layered hexagonal (held flat) AlN with Mg on 12.5% of the cation sites and Hf on 12.5% of the cation sites, with the dopants filling adjacent basal planes in turn, Al₃₆Mg₆Hf₆N₄₈ supercell, cell shape and volume relaxed to zero stress by r2SCAN+rVV10 => mean Bader charge on Mg atoms 1.71 e, mean Bader charge on Al atoms 2.52 e, mean Bader charge on Hf atoms 2.34 e, mean Bader charge on N atoms -2.39 e
monoclinic (P21/c) HfO2 with Mg on 6.25% of the cation sites and Mo on 6.25% of the cation sites, stress-free, one quasi-random Hf28Mg2Mo2O64 cell by r2SCAN+rVV10 => mean Bader charge on Mg atoms 1.77 e, mean Bader charge on Hf atoms 2.72 e, mean Bader charge on Mo atoms 2.86 e, mean Bader charge on O atoms -1.33 e